Calculated properties

r2SCAN predicts that ScHfRh4Si2 (Amm2) has a ratio of absorption cross-section to particle volume for a small sphere suspended in water at wavelengths of 400 to 700 nm of 12 μm²/μm³ and a ratio of absorption cross-section to particle volume for a small sphere suspended in water at wavelengths of 700 to 1350 nm of 5.3 μm²/μm³.
r2SCAN gives ZrPt9Sn2 (No. 123) a ratio of absorption cross-section to particle volume for a small sphere suspended in water at wavelengths of 400 to 700 nm of 8.8 μm²/μm³ and a ratio of absorption cross-section to particle volume for a small sphere suspended in water at wavelengths of 700 to 1350 nm of 2.5 μm²/μm³.
r2SCAN gives Hf3Ta3N (No. 227) a ratio of absorption cross-section to particle volume for a small sphere suspended in water at wavelengths of 400 to 700 nm of 13 μm²/μm³ and a ratio of absorption cross-section to particle volume for a small sphere suspended in water at wavelengths of 700 to 1350 nm of 5.1 μm²/μm³.
r2SCAN gives Ca2Ni3PdGe4 (P-4m2) a ratio of absorption cross-section to particle volume for a small sphere suspended in water at wavelengths of 400 to 700 nm of 29 μm²/μm³ and a ratio of absorption cross-section to particle volume for a small sphere suspended in water at wavelengths of 700 to 1350 nm of 4.6 μm²/μm³.
r2SCAN+rVV10 predicts that Y6C2Bi3 (I4/mmm) has a ratio of absorption cross-section to particle volume for a small sphere suspended in water at wavelengths of 400 to 700 nm of 10 μm²/μm³ and a ratio of absorption cross-section to particle volume for a small sphere suspended in water at wavelengths of 700 to 1350 nm of 5.6 μm²/μm³.
r2SCAN gives Mg4AgGa (No. 12) a ratio of absorption cross-section to particle volume for a small sphere suspended in water at wavelengths of 400 to 700 nm of 7.3 μm²/μm³ and a ratio of absorption cross-section to particle volume for a small sphere suspended in water at wavelengths of 700 to 1350 nm of 2.1 μm²/μm³.
r2SCAN+rVV10 gives CaLaRh (No. 166) a ratio of absorption cross-section to particle volume for a small sphere suspended in water at wavelengths of 400 to 700 nm of 21 μm²/μm³ and a ratio of absorption cross-section to particle volume for a small sphere suspended in water at wavelengths of 700 to 1350 nm of 7.3 μm²/μm³.
r2SCAN+rVV10 gives Sr2ZnP (No. 38) a ratio of absorption cross-section to particle volume for a small sphere suspended in water at wavelengths of 400 to 700 nm of 15 μm²/μm³ and a ratio of absorption cross-section to particle volume for a small sphere suspended in water at wavelengths of 700 to 1350 nm of 8.5 μm²/μm³.
r2SCAN gives NaLaCo4P4 (No. 123) a ratio of absorption cross-section to particle volume for a small sphere suspended in water at wavelengths of 400 to 700 nm of 22 μm²/μm³ and a ratio of absorption cross-section to particle volume for a small sphere suspended in water at wavelengths of 700 to 1350 nm of 7.7 μm²/μm³.
r2SCAN gives Sr2BiZnO5 (No. 36) a ratio of absorption cross-section to particle volume for a small sphere suspended in water at wavelengths of 400 to 700 nm of 5.2 μm²/μm³ and a ratio of absorption cross-section to particle volume for a small sphere suspended in water at wavelengths of 700 to 1350 nm of 1.2 μm²/μm³.
r2SCAN gives Ag12Au3Ga (P4/mmm) a ratio of absorption cross-section to particle volume for a small sphere suspended in water at wavelengths of 400 to 700 nm of 39 μm²/μm³ and a ratio of absorption cross-section to particle volume for a small sphere suspended in water at wavelengths of 700 to 1350 nm of 1.2 μm²/μm³.
r2SCAN gives TiCu3Au4 (No. 51) a ratio of absorption cross-section to particle volume for a small sphere suspended in water at wavelengths of 400 to 700 nm of 11 μm²/μm³ and a ratio of absorption cross-section to particle volume for a small sphere suspended in water at wavelengths of 700 to 1350 nm of 4.7 μm²/μm³.